Simulation summary

At the DFT-r2SCAN level, TiV intermetallic [#129] shows a V NQCC (absolute value) of 0.883 MHz and a position of the highest-frequency peak in the vanadium NQR spectrum of 0.179 MHz.
According to r²SCAN + SOC, C8H7N3O [#14] has a valence-band spin-splitting energy of 0.00 meV, an α (VB spin splitting) of 0.00 eV Å, a conduction-band spin splitting Δ_c of 0.00 meV and a conduction band spin splitting parameter α_c of 0.00 eV Å.
According to r²SCAN+U, spinel ZnFe2O4 has an O-site V_zz of 2.87 ×10²¹ V/m², a quadrupole asymmetry parameter for oxygen of 0.01, an O NQCC (absolute value) of 1.77 MHz and a position of the highest-frequency peak in the oxygen NQR spectrum of 0.532 MHz.
At the DFT-r2SCAN level, scandium rhodium oxide (Sc2Rh3O8) [#12] shows a μ_0M_s of 0.078 T and a spin polarisation at the Fermi level of -77 %.
At the DFT-r2SCAN level, BaZn2GaAl intermetallic [#107] shows a CIE L* of 78, a CIELAB a* (+ red, − green) of -2, a yellowness (b*) of 1 and a CIELAB chroma of 2.
At the r²SCAN+rVV10 shifted to the HSE06 gap level, cesium copper neptunium sulfide (CsCuNpS3) [#63] shows a static index of refraction (electronic only) of 2.41, an ε_∞ of 5.81, a refractive index n (λ = 589 nm) of 2.76, a Δn (long-wavelength limit) of 0.366, a birefringence at a wavelength of 589 nm of 0.694 and an energy at which direct absorption first reaches 1 per micrometre of 2.21 eV.
At the DFT-r2SCAN level, Sc2Ir3Al [P63/mmc] shows a wavelength of the dip in reflectivity of 540 nm and a reflectance at the dip minimum of 48 %.
According to DFT-r2SCAN, Ta2Nb5V [I4/mmm] has a d_NN(Nb–Nb) of 2.82 Å, a d_NN(Nb–V) of 2.82 Å and a d_NN(Ta–Nb) of 2.85 Å.